DFT results

vdW-DF2 gives Sr2AlBiO6 [P4/mmm, no. 123] (on the lattice of Sr2ScBiO6) (remark: doubtful) a near-Fermi-level density of states (DOS, window half-width ≈ 0.2 eV) of 0.529 states/eV per atom.